Simulation summary

Compound, Case, Theory, Remark, Si–N bond length of the newly formed bond in the product [Å]
a-Si3N4 surface bearing 4.3 NH2 groups and 4.3 NH groups per nm², "reaction N-H* + SiHCl3 → N-SiHCl2* + HCl, surface cell area 1.16 nm²", r2SCAN+rVV10, its edge-sharing tetrahedra may be unusually reactive; one patch of a glass that a learned potential made; the slab has a lower form, 1.68
amorphous SiO2 with 4.1 OH per nm², "reaction OH* + toluidine → C7H8N* + H2O (toluidine = p-toluidine), 1.45 nm² cell", r2SCAN+rVV10, one patch of a glass that a learned potential made; the slab has a lower form, 1.71